Computed values

- reaction Ru(cymene)(tmm)* → Ru(tmm)* + cymene* on Ru(0001) precovered with 5.0 H per nm², 1.59 nm² cell, cymene: p-cymene, tmm: trimethylenemethane: rev-vdW-DF2 (remark: this method missed its lab check on clean surfaces' barriers; the search may have missed a lower arrangement of the layer; the saddle is mainly another motion than the bond's breaking; the clean surface's value is doubtful) transition-state energy relative to that on the clean surface, both referenced to the gas phase 0.18 eV
- SiH₄(ad) → SiH₃(ad) + H(ad) on Co/Si-terminated CoSi(100) precovered with CH₂CHCH₂ at 3.4 × 10¹⁴ cm⁻², simulation cell of 1.17 nm² in the surface plane: r²SCAN+rVV10//rev-vdW-DF2 (remark: the same calculation in rev-vdW-DF2 missed its lab check on clean surfaces' barriers; the layer rearranges into a higher form than its reference, and a lower one may exist; the slab's lower magnetic state isn't used; the clean surface's value is doubtful) transition-state energy relative to that on the clean surface, both referenced to the gas phase 0.29 eV
- CH₃CH₂I* dissociation to CH₃CHI* and H* on Rh(111) with 1.9 preadsorbed methylcyclopentadienyl groups per nm², simulation cell of 1.57 nm² in the surface plane: optB88-vdW//rev-vdW-DF2 (remark: the same calculation in rev-vdW-DF2 missed its lab check on clean surfaces' barriers; only an estimate, as no saddle converged; the clean surface's cell may differ in width; the clean surface's value is doubtful; further bonds break past the saddle; the top lies below the separated reactants or products) transition-state energy relative to that on the clean surface, both referenced to the gas phase 0.15 eV
- transfer of one hydrogen atom from H₂O* to the surface, leaving OH*, on Ir(211) initially covered with 1.6 Cp rings/nm², simulation cell of 1.82 nm² in the surface plane: optB88-vdW//rev-vdW-DF2 (remark: the same calculation in rev-vdW-DF2 missed its lab check on clean surfaces' barriers; the clean surface's cell may differ in width) transition-state energy relative to that on the clean surface, both referenced to the gas phase 0.02 eV
- Mo((CH₃)₃CN)2(N(CH₃)₂)2* dissociating to Mo((CH₃)₃CN)(N(CH₃)₂)2* + (CH₃)₃CN* on Mo(321) with θ(Si) = 5.4 nm⁻², simulation cell of 1.67 nm² in the surface plane: r²SCAN+rVV10//rev-vdW-DF2 (remark: the same calculation in rev-vdW-DF2 missed its lab check on clean surfaces' barriers; the clean surface's value is doubtful) transition-state energy relative to that on the clean surface, both referenced to the gas phase 2.72 eV
- the reaction Ru(tmm)(CO)3* → Ru(tmm)(CO)2* + CO* on Al-terminated RuAl(100) precovered with 14.9 Al per nm², 1.61 nm² cell, tmm: trimethylenemethane: RPBE//rev-vdW-DF2 (remark: the saddle has no imaginary mode on a rigid slab; the surface itself rearranges; the layer is metastable; it binds differently on the clean surface; the top lies below the separated reactants or products) transition-state energy relative to that on the clean surface, both referenced to the gas phase -0.10 eV
- the reaction SiH2Cl2* → SiHCl2* + H* on Si-terminated tetragonal WSi2(112) precovered with 9.6 CO per nm², 1.24 nm² cell: r²SCAN+rVV10//rev-vdW-DF2 (remark: the same calculation in rev-vdW-DF2 missed its lab check on clean surfaces' barriers; the layer has a lower arrangement that the search missed; the surface itself rearranges; counts from the reactant's rearranged layer; the top may be too high, as its layer is in a higher form than the reactant's; the search may have missed a lower arrangement of the layer; may include a further rebuilding of the surface; the layer is metastable; only an estimate, as no saddle converged; it binds differently on the clean surface) transition-state energy relative to that on the clean surface, both referenced to the gas phase 1.47 eV